Computed values

bare (110) face of molybdenum, reaction MeSO3H → O3SMe* + H* (by O-H scission; MeSO3H = methanesulfonic acid), lateral cell area: 1.12 nm² | rev-vdW-DF2//r²SCAN+rVV10 (remark: not checked against measurements) | reaction energy (from the separated reactants to the adsorbed products, with the surface annealed): -3.16 eV
the reaction Ta(CH3O)2* → Ta(CH3O)* + CH3O* on N-terminated ε-TaN(10-11) | optB88-vdW//rev-vdW-DF2 (remark: this method puts whole depositions too far uphill) | reaction energy (each species adsorbed separately): -0.05 eV
bond scission of adsorbed CCHOH that gives CCHO* and H* on ruthenium (0001) | r²SCAN+rVV10//rev-vdW-DF2 (remark: not checked against measurements) | reaction energy (each species adsorbed separately): -0.24 eV
CH3C(O)NCH + O → CH3C(O)NC + OH reaction with all species adsorbed on Rh(111) | rev-vdW-DF2 (remark: not checked against measurements) | reaction energy (each species adsorbed separately): -0.05 eV
bond scission of adsorbed HCOOH that gives HCOO* and H* on iridium (111) | rev-vdW-DF2 (remark: not checked against measurements) | reaction energy (each species adsorbed separately): -0.62 eV
the reaction TiI4* + SiI3* → TiI3* + SiI4* on Si-terminated TiSi(210) (axes b < c < a) | rev-vdW-DF2 (remark: this method puts whole depositions too far uphill; an adsorbate has partly split) | reaction energy (each species adsorbed separately): 0.08 eV
amorphous Al2O3 with 7.2 OH/nm², reaction O-H* + MoOF4 → O-MoOF3* + HF at a full inhibitor layer of acetylacetone (enol) (bound by Hacac + OH* → C5H7O2* + H2O; 3.6 per nm²), less one molecule per cell,, lateral cell area: 1.11 nm² | optB88-vdW//r²SCAN+rVV10 (remark: not checked against measurements; one patch of a glass that a learned potential made; the slab has a lower form) | reaction energy (from the separated reactants to the adsorbed products): -1.42 eV | reaction energy (from the separated reactants to the separated products): -0.96 eV
bare TiN(100) surface, reaction Mo(PhEt)2 → C16H19Mo* + H* (by C-H scission, with the H going to the surface's N; Mo(PhEt)2 = bis(ethylbenzene)molybdenum), lateral cell area: 1.16 nm² | RPBE//r²SCAN+rVV10 (remark: not checked against measurements; a structure isn't fully relaxed) | reaction energy (from the separated reactants to the adsorbed products): 1.82 eV
CHOH* → CH* + OH* on Ni/Si-terminated NiSi(111) | r²SCAN+rVV10//rev-vdW-DF2 (remark: not checked against measurements) | reaction energy (each species adsorbed separately): -1.78 eV
Cl-terminated Si(100)-(2×1) (one Cl per dimer atom), etch step (*Si)2SnCl2 → the surface without it + SnCl2(g) (SnCl2 leaving; once the site has reacted with 1 Cl2; Sn in place of the reacting Si atom), periodic slab with a lateral area of 1.18 nm² | RPBE//r²SCAN+rVV10 (remark: r2SCAN+rVV10 missed its lab check on desorption; includes the strain of a crowded layer) | reaction energy (to the separated products): -1.07 eV
reaction SiI* → I* + Si* on Si-terminated C49-TiSi2(021) (axes a < c < b) | rev-vdW-DF2 (remark: not checked against measurements) | reaction energy (each species adsorbed separately): -0.30 eV
reaction Ir(CH2CHCH2)* → Ir* + CH2CHCH2* on Al/Ir-terminated IrAl(110) | rev-vdW-DF2 (remark: this method puts whole depositions too far uphill) | reaction energy (each species adsorbed separately): 0.56 eV
the reaction Al(CH3CH(CH2)CH3)2F* → Al(CH3CH(CH2)CH3)F* + CH3CH(CH2)CH3* on Al-terminated γ-TiAl(110) | rev-vdW-DF2 (remark: this method puts whole depositions too far uphill) | reaction energy (each species adsorbed separately): 0.00 eV
amorphous SiO2 with 4.1 OH/nm², reaction Ru(acac)2(CO)2 → Ru(acac)2(CO)* + CO (Ru(acac)2(CO)2 = bis(acetylacetonato)dicarbonylruthenium) at a full inhibitor layer of (dimethylamino)trimethylsilane (bound by SiMe3(NMe2) + H* → SiC3H9* + C2H7N; 2.8 per nm²), lateral cell area: 1.45 nm² | rev-vdW-DF2//r²SCAN+rVV10 (remark: not checked against measurements; one patch of a glass that a learned potential made; the separated products may be too high; the slab has a lower form) | reaction energy (from the separated reactants to the separated products): 2.48 eV
the reaction Ni(CH2CHCH2)* → Ni(CH2CHCH)* + H* on Al/Ni-terminated NiAl(110) precovered with 12.8 Al per nm², 0.94 nm² cell | RPBE//rev-vdW-DF2 (remark: this method puts whole depositions too far uphill) | reaction energy (each species adsorbed separately): 1.15 eV
dissociation of adsorbed CH3C(CH3)NCH into CH3C(CH2)NCH* and H* on Si-terminated CoSi2(111) | r²SCAN+rVV10//rev-vdW-DF2 (remark: not checked against measurements) | reaction energy (each species adsorbed separately): 0.15 eV
reaction AlCpCl* → Al(Cp)* + Cl* on Al/Sc-terminated Al3Sc(111) | r²SCAN+rVV10//rev-vdW-DF2 (remark: this method puts whole depositions too far uphill) | reaction energy (each species adsorbed separately): -0.18 eV
bare GaN(10-10), etch step (*N)2(*NCl)GaCl → the surface without it + GaCl(g) (GaCl leaving; once the site has reacted with 1 Cl2), 0.99 nm² cell | HSE06-D3(BJ)//r²SCAN+rVV10 (remark: not checked against measurements; it's only for a move to another site; the product is barely a minimum) | reaction energy (to the adsorbed products, before desorption): 3.49 eV
CH2CH* → C2H2* + H* on Al/Rh-terminated RhAl(110) | rev-vdW-DF2 (remark: not checked against measurements) | reaction energy (each species adsorbed separately): -0.38 eV
hydrogenated amorphous silicon nitride (SiN:H) with 20% H (modelled as Si44N62H26), reaction Si-H + H2O → Si-OH + H2 of one molecule with one Si-H bond, at one 1.49 Å bond picked for a low transition state, with the attacked Si bonded to 1 H and 3 N, and the leaving H to 1 Si | r²SCAN on r²SCAN+rVV10 geometries (remark: the same calculation in r2SCAN+rVV10 missed its lab check on reaction energies; the glass is a bond-switching model) | reaction energy (from the free gas and the empty glass, with the by-product removed to the gas, negative if favourable): -1.29 eV
organosilicate glass (SiCOH) with one methyl group to each Si (modelled as Si22C22O33H66), reaction Si-CH3 + H2 → Si-H + CH4 of one molecule with one Si-CH3 bond, at one 1.84 Å bond picked as typical, with the attacked Si bonded to 3 O and 1 C, and the leaving C to 3 H and 1 Si at angles of 111°, 111° and 111° to the bond | r²SCAN+rVV10 (remark: this method missed its lab check on reaction energies; the glass is a bond-switching model) | reaction energy (from the free gas and the empty glass, with the by-product removed to the gas, negative if favourable): -0.03 eV
splitting of a C6 chain into 2 CCC units (all species adsorbed) on the aluminum-terminated (100) face of RuAl, chain-C6: a chain of bare carbon atoms | rev-vdW-DF2 (remark: not checked against measurements) | reaction energy (each species adsorbed separately): 1.29 eV
MoONCl* → MoOCl* + N* on the Mo/N-terminated β-Mo2N(001) surface | r²SCAN+rVV10//rev-vdW-DF2 (remark: this method puts whole depositions too far uphill) | reaction energy (each species adsorbed separately): -0.23 eV
the reaction AlH2(Me-amd)* → AlH(Me-amd)* + H* on Al-terminated θ-CuAl2(001), Me-amd: N,N'-dimethylacetamidinate | RPBE//rev-vdW-DF2 (remark: this method puts whole depositions too far uphill) | reaction energy (each species adsorbed separately): 0.16 eV
the reaction SiHI* → SiH* + I* on Ni-terminated δ-Ni2Si(100) (axes b < a < c) | optB88-vdW//rev-vdW-DF2 (remark: not checked against measurements) | reaction energy (each species adsorbed separately): -0.40 eV
CHCHCHCHCHCHCCH + O → CHCHCHCHCHCHCC + OH reaction with all species adsorbed on Cu(111) | rev-vdW-DF2 (remark: not checked against measurements) | reaction energy (each species adsorbed separately): -0.29 eV
β-Si3N4(0001) surface with 6.0 NH2/nm² and 6.0 NH/nm², reaction N-H* + WCl5 → N-WCl4* + HCl (first ligand exchange), 1.50 nm² slab cell | RPBE//r²SCAN+rVV10 (remark: not checked against measurements; other bonds change too) | reaction energy (from the separated reactants to the separated products): -0.67 eV
Si0.5Ge0.5(100)-(2×1), with one F on each dimer atom, etch step F(g) → F (on its neighbour Si), with the surface's Si-Si parted (the first reaction of F• near the Ge-Si dimer bond of (*Ge)2(*SiF)GeF), lateral cell area of 1.22 nm² | r²SCAN+rVV10 (remark: not checked against measurements; a structure isn't fully relaxed; its electronic state is in doubt; one random arrangement of the alloy) | reaction energy (from the separated reactants to the product): -3.73 eV
Re(0001) with 1.0 F per nm² on its terrace, etch step *ReF3 + *F → ReF4(g) (the Re is an adatom, and takes F from the terrace), 1.05 nm² cell | rev-vdW-DF2//r²SCAN+rVV10 (remark: not checked against measurements) | reaction energy (to the adsorbed products, before desorption): 0.48 eV | reaction energy (to the adsorbed product in its lowest form found): 0.37 eV
CH3CH2CH2* → CH3CH2CH* + H* on Co/Si-terminated CoSi(100) | rev-vdW-DF2 (remark: not checked against measurements) | reaction energy (each species adsorbed separately): 0.39 eV
elementary step SiHF3* + * → SiHF2* + F* on tetragonal WSi2(112) with Si termination | r²SCAN+rVV10//rev-vdW-DF2 (remark: not checked against measurements) | reaction energy (each species adsorbed separately): -0.99 eV
bond scission of adsorbed NH3 that gives NH2* and H* on tungsten (110) | RPBE//rev-vdW-DF2 (remark: not checked against measurements) | reaction energy (each species adsorbed separately): -0.72 eV